CHGNet 0.3.0 (machine-learned potential) run on ordered Ga0.5Al0.5P in P-4m2, No. 115 finished: cell volume per atom = 21 A^3/atom
MACE-MPA-0 (machine-learned potential) run on AlBIn2N4 in I-4, No. 82 finished: cell volume per atom = 11 A^3/atom
PBEsol+D3(BJ) run on O2PbSn in P4mm, No. 99 finished: cell volume per atom = 17 A^3/atom
HSE06@PBE run on ordered Hf0.5Zr0.5O2 in P-4m2, No. 115, +1% uniaxial strain along [001] finished: computed minimum direct band gap = 6.368 eV
GFN1-xTB (tight binding) run on Pb7SSe3Te3 in Cm, No. 8, +1.5% shear strain between [100] and [010] (remark: doubtful: the cells may differ in a second way, such as a distortion that only some of them made, so their differences needn't come from the stated change) finished: E_strain = -10.68 meV/atom, shear stress = 0.091 GPa
r²SCAN run on AlAs4Ga6P3 in R3m, No. 160, -1.5% uniaxial strain along [11-20] finished: direction-averaged hole mass m_h (harmonic mean) = 0.209 m0
GGA-PBE run on Al6As6GaSb in R3m, No. 160, -1% biaxial strain in the (0001) plane finished: cell volume per atom = 24 A^3/atom
PET-MAD-S 1.6 (machine-learned potential) run on B3Ga2InN6 in P3m1, No. 156 finished: E_f = -0.3 eV/atom